gas-phase negative ion formation via e⁻ + TaH2Cl2 → TaHCl2⁻ + H; PBE0-D3(BJ)//ωB97X-D3(BJ) (remark: not checked against measurements; a ground state's spin is unsure); thermodynamic threshold energy at 0 K: 1.74 eV
reaction AlH(acac)* → Al(acac)* + H* on Al/Ni-terminated NiAl(110), acac: acetylacetonate; RPBE//rev-vdW-DF2; ETS − EIS, with the adsorbed reactant as initial state: 0.14 eV
diamond cubic Si in Fd-3m, interstitial O next to interstitial O, charge 0, Cs symmetry, local vibrational mode: the 3rd highest of 4; RPBE at r²SCAN's lattice; harmonic mode frequency ω (64-site supercell, Brillouin zone sampled at one point): 686 cm⁻¹
interstitial H in amorphous In-Ga-Zn oxide (In:Ga:Zn = 1:4:1), 174-atom sample no. 6, Fermi level at the conduction band minimum, against ½H2; DD-PBE0 (remark: a learned potential made the glass; not checked against measurements); ΔEf of the most stable configuration among the sites, q = +1: -0.22 eV; formation energy of the charge -1 defect at its most stable site, with only hydrides counted in the -1 state: -0.44 eV
gas-phase dissociation TiCl3(OSiMe3) → TiCl2(OSiMe3) + Cl; r²SCAN-D4//ωB97X-D3(BJ) (remark: not checked against measurements); bond dissociation energy at 0 K: 4.29 eV
the gas-phase dissociative electron attachment e⁻ + Si(OEt)2 → Si(OEt) + OEt⁻; r²SCAN-D4//ωB97X-D3(BJ) (remark: not checked against measurements); thermodynamic threshold energy at 0 K: 2.99 eV
the reaction SiHN(CH3)2* → SiN(CH3)2* + H* on Si-terminated Mo5Si3(110); rev-vdW-DF2 (remark: not checked against measurements); reaction energy E_rxn, non-interacting separate adsorbates: -0.37 eV
gaseous ClF3, name: chlorine trifluoride; binary-encounter-Bethe (BEB) theory on Hartree-Fock orbitals with an ωB97M-V threshold (remark: not checked against measurements); total electron-impact ionization cross section Q_ion(15 eV): 0.111 Å²; total electron-impact ionization cross section Q_ion(20 eV): 0.623 Å²; total electron-impact ionization cross section Q_ion(30 eV): 2.24 Å²; total electron-impact ionization cross section Q_ion(50 eV): 4.24 Å²; total electron-impact ionization cross section Q_ion(70 eV): 5.14 Å²; total electron-impact ionization cross section Q_ion(100 eV): 5.59 Å²
CuAl in C2/m, no. 12, Cu self-interstitial, angle between the a and c axes of 125°; RPBE (remark: the same calculation in r2SCAN missed its lab check on diffusion in compounds; the path runs obliquely to this direction); a-axis diffusion barrier: 1.32 eV; diffusion activation energy Q along the a axis, defect formation plus migration, stoichiometric composition at 300 °C: 1.79 eV; migration energy Em (∥ c): 1.32 eV; c-axis diffusion activation energy Q, E_f + Em, stoichiometric composition at 300 °C: 1.79 eV
ZrO2, polar orthorhombic phase (Pca21), epitaxially strained to the (111) plane of the polar phase at -2% biaxial strain, in its own lowest-energy orientation; HSE06 on r²SCAN+rVV10 geometries (remark: not checked against measurements); energy referenced to the polar Pca21 film: -0.4 meV per formula unit
SiCl2CH2CHCH2 on MnP-type RhSi(011), Si-terminated, in the b < a < c axis setting; rev-vdW-DF2 (remark: some starts fell apart, so it may be short-lived); shortest interfacial C–Rh bond, adsorbate C to surface Rh: 2.23 angstrom; shortest interfacial C–Si bond, adsorbate C to surface Si: 1.92 angstrom; shortest interfacial Si–Rh bond, adsorbate Si to surface Rh: 2.30 angstrom; shortest Si(adsorbate)–Si(surface) bond length: 2.93 angstrom; shortest interfacial Cl–Si bond, adsorbate Cl to surface Si: 2.37 angstrom; maximum C-C bond length within the adsorbate: 1.53 angstrom
H3O⁺-assisted Si–N bond scission by HF in water at a corner Si(OH)-NH unit of the silicon nitride cage cluster Si4(NH)6 with its remaining corners capped by H, direct reaction with 1 M pre-associated etchant without forming an adduct, 3 extra explicit solvent waters; PBE0-D3(BJ)/SMD//B3LYP-D4 (remark: this method missed its lab check; ωB97M-V's Si-N barriers are far below those from measured etch rates); ΔG‡ at 25 °C (maximum rise in G from the reactants or any prior minimum): 22.9 kJ/mol; log10 of the per-bond transition state theory rate in s⁻¹ at 25 °C with 1 M preformed etchant complex: 8.8